crystal, system, theory, remark, result
baddeleyite (zirconia), "Os_Zr, net spin 2 μB at charge +2 and 3 μB at charge +1", HSE06, a lower electronic state was found; such values missed their lab check, "reorganisation energy λ for q = +2, starting at the q = +1 equilibrium geometry 1.18 eV; Huang–Rhys factor S for relaxation in charge state +2 from the geometry of charge state +1 31; effective mode energy in charge state +2, one-dimensional +2/+1 configuration coordinate 33 meV; reorganisation energy λ for q = +1, starting at the q = +2 equilibrium geometry 1.78 eV; Huang–Rhys factor S for relaxation in charge state +1 from the geometry of charge state +2 68; effective mode energy in charge state +1, one-dimensional +2/+1 configuration coordinate 23 meV"
amorphous InGaZnO4 of low density (4.75 g/cm³), "In atom (bonded to 5 O; 3.92 Å from the defect) at an O vacancy holding one H (charge -1; as H on metal; the missing O was bonded to 1 In, 1 Ga and 1 Zn; nearest metals In at 2.0 Å, Zn at 2.0 Å, Ga at 2.0 Å, Ga at 3.0 Å and Zn at 3.7 Å)", r²SCAN, "such values missed their lab check, which had only other elements; a learned potential made the glass; it may ionize in a larger cell; metals trap two of the electrons, and in HSE06 such forms are almost never as stable as charge +1", QCC C_Q for In-115 307 MHz; EFG tensor asymmetry 0.18
4H-silicon carbide, "S_C, on the hexagonal site of C, net spin 0 μB at charge +2 and 1 μB at charge +1", HSE06, such values missed their lab check, "reorganisation energy λ for q = +2, starting at the q = +1 equilibrium geometry 0.61 eV; Huang–Rhys factor S for relaxation in charge state +2 from the geometry of charge state +1 10; effective mode energy in charge state +2, one-dimensional +2/+1 configuration coordinate 54 meV; effective mode energy in charge state +1, one-dimensional +2/+1 configuration coordinate 40 meV; emission FWHM at 0 K for hole capture in charge state +1 0.50 eV"
the gas-phase reaction Ru(acac)3 + NH3 → Ru(NH2)(acac)2 + Hacac, acac: acetylacetonato, ωB97M(2)//PBE0-D3(BJ), not checked against measurements, ΔH_rxn at 298 K 141.2 kJ/mol
near-interface H interstitial in SiO2/Si(001), "7.1 Å into the Si from interface 1, bonded to 2 Si at charge +1, bonded to 1 Si at charge -1", TASK, one site in one model; a metastable level in HSE06; its depth differs with its charge; the same calculation in HSE06 missed its lab check, energy of the 0/-1 charge transition level above the valence-band maximum of silicon 0.60 eV
gas-phase reaction Mg(NEtMe)2 → Mg(NEtMe) + NEtMe, -, ωB97M-V//PBE0-D3(BJ), not checked against measurements, bond dissociation enthalpy (BDE) at 298 K 296.8 kJ/mol; G(products) − G(reactants) at 298 K and 1 bar 241 kJ/mol; G(products) − G(reactants) at 500 K and 1 bar 201 kJ/mol; G(products) − G(reactants) at 700 K and 1 bar 161 kJ/mol
cyclo[C(CH3)(NCH3)N(CH3)Si]_ad → SiC(CH3)(NCH3)2_ad on the (111) surface of Ir, -, rev-vdW-DF2, "this method missed its lab check; only an estimate, as no saddle converged; further bonds break past the saddle; the top lies below the separated reactants or products", forward activation barrier from the adsorbed reactant 1.26 eV
rock salt GaN with In on 50% of the cation sites, "stress-free, one quasi-random Ga24In24N48 cell", PBEsol, not checked against measurements, lattice constant a 4.504 angstrom